Computed values

Formula; System; Theory; Remark; Result
a-InGaZnO4; "O atom (neighbours Ga at 1.97 Å (which has 4 O), Zn at 2.03 Å (5 O), In at 2.09 Å (5 O), In at 2.33 Å (4 O); 2.39 Å from the defect) at an O vacancy (charge 0; the missing O was bonded to 1 In, 2 Ga and 1 Zn; nearest metals In at 1.6 Å, Zn at 2.0 Å, Ga at 2.3 Å, Ga at 2.5 Å and Ga at 2.8 Å), smeared by 1 eV, energy axis anchored to the peak position measured for ZnO"; LAK with a full core hole on r2SCAN geometries; "such values missed their lab check; a learned potential made the glass"; "photon energy at which the O K-edge absorption cross section first reaches 0.25 Mb 531.59 eV; centroid energy of the O K-edge absorption spectrum between 528 and 548 eV 538.82 eV; O K-edge XAS peak position (1st of 3 peaks) 534.1 eV; E_peak (O K-edge XAS, 2nd of 3 peaks) 538.3 eV; O K-edge XANES peak position (peak 3 of 3) 542.9 eV"
sublimation 1/2 Hf2(NMe2)8(s) → HfC8H24N4(g); molecular solid, space group: C2/c, formula units per primitive cell: 2; PBE0-D4//rev-vdW-DF2; the same calculation in rev-vdW-DF2 missed its lab check on differences between like compounds; "electronic energy change on sublimation (no vibrational terms) 82.8 kJ mol⁻¹; Δ_subH at 298 K 76.0 kJ mol⁻¹"